Simulation summary

formula & case & theory & remark & result \\
\hline
SiF4* dissociation into SiF3* and F* on Si-terminated TaSi2(10-12) with 3.9 preadsorbed Cl atoms per nm² & 1.53 nm² of surface per periodic cell & harmonic transition-state theory on RPBE//rev-vdW-DF2 & - & log10 of the forward rate constant in s⁻¹ at 200 °C 2.2; log10 of the forward rate constant in s⁻¹ at 300 °C 3.8; log10 of the forward rate constant in s⁻¹ at 400 °C 5.0; log10 of the reverse reaction rate per site in s⁻¹ at unit coverages and 300 °C 4.4; base-10 logarithm of the reaction probability per incident gas molecule at 300 °C, if not blocked by the layer -12.1 \\
RuH* → Ru* + H* on the Al,Ru-terminated (110) face of RuAl & - & harmonic transition-state theory on r2SCAN+rVV10//rev-vdW-DF2 & the same calculation in rev-vdW-DF2 missed its lab check on barriers; the slab's lower magnetic state isn't used & log10 of the forward rate constant in s⁻¹ at 200 °C 12.7; log10 of the forward rate constant in s⁻¹ at 300 °C 12.8; log10 of the forward rate constant in s⁻¹ at 400 °C 12.8; log10 of the reverse reaction rate per site in s⁻¹ at unit coverages and 300 °C 9.6 \\
H-transfer step from adsorbed BH3 to the Pt(111) surface, BH3* → BH2* + H* & - & harmonic transition-state theory on r2SCAN+rVV10//rev-vdW-DF2 & the same calculation in rev-vdW-DF2 missed its lab check on barriers; the saddle is mainly another motion than the bond's breaking; further bonds break past the saddle & log10 of the forward rate constant in s⁻¹ at 200 °C 12.7; log10 of the forward rate constant in s⁻¹ at 300 °C 12.8; log10 of the forward rate constant in s⁻¹ at 400 °C 12.9; log10 of the reverse reaction rate per site in s⁻¹ at unit coverages and 300 °C 10.1; log10 of the reactive sticking coefficient at 300 °C 0.0 \\
CHC(O)CHCC + O → CCCHC(C)O + OH reaction with all species adsorbed on Rh(100) & - & harmonic transition-state theory on optB88-vdW//rev-vdW-DF2 & the same calculation in rev-vdW-DF2 missed its lab check on barriers & log10 of the forward rate constant in site⁻¹ s⁻¹ at 200 °C and unit coverages 5.1; log10 of the forward rate constant in site⁻¹ s⁻¹ at 300 °C and unit coverages 6.6; log10 of the forward rate constant in site⁻¹ s⁻¹ at 400 °C and unit coverages 7.6; log10 of the reverse reaction rate per site in s⁻¹ at unit coverages and 300 °C 5.8 \\
the reaction SiH(CH3)3* → Si(CH3)3* + H* on Ru(0001) precovered with 5.9 CH3 per nm² & 1.02 nm² cell & harmonic transition-state theory on rev-vdW-DF2 & this method missed its lab check on clean surfaces' barriers; an adsorbed state may be short-lived; may be too fast, as any rise to the separated fragments isn't counted & log10 of the forward rate constant in s⁻¹ at 200 °C 8.7; log10 of the forward rate constant in s⁻¹ at 300 °C 9.2; log10 of the forward rate constant in s⁻¹ at 400 °C 9.5 \\
the reaction Al(Me-amd)Cl* → AlCl* + Me-amd* on Al-terminated NiAl(100) & Me-amd: N,N'-dimethylacetamidinate & harmonic transition-state theory on r2SCAN+rVV10//rev-vdW-DF2 & the same calculation in rev-vdW-DF2 missed its lab check on barriers & log10 of the forward rate constant in s⁻¹ at 200 °C 5.6; log10 of the forward rate constant in s⁻¹ at 300 °C 7.0; log10 of the forward rate constant in s⁻¹ at 400 °C 8.1 \\
splitting of surface-bound BH2N(C(CH3)(NCH3))(CH3) into surface-bound BHN(C(CH3)(NCH3))(CH3) and one hydrogen adatom on the (111) face of nickel & - & harmonic transition-state theory on rev-vdW-DF2 & this method missed its lab check on barriers; a lower, chelated state may have been missed & log10 of the forward rate constant in s⁻¹ at 200 °C 12.2; log10 of the forward rate constant in s⁻¹ at 300 °C 12.5; log10 of the forward rate constant in s⁻¹ at 400 °C 12.7 \\
reaction Pt(CO)* → Pt* + CO* on Si-terminated PtSi(011) (axes b < a < c) precovered with 5.1 Cl per nm² & 1.58 nm² of surface per periodic cell & harmonic transition-state theory on rev-vdW-DF2 & this method missed its lab check on clean surfaces' barriers; the surface itself rearranges & log10 of the forward rate constant in s⁻¹ at 200 °C -3.5; log10 of the forward rate constant in s⁻¹ at 300 °C -0.9; log10 of the forward rate constant in s⁻¹ at 400 °C 1.0; log10 of the reverse reaction rate per site in s⁻¹ at unit coverages and 300 °C 11.7 \\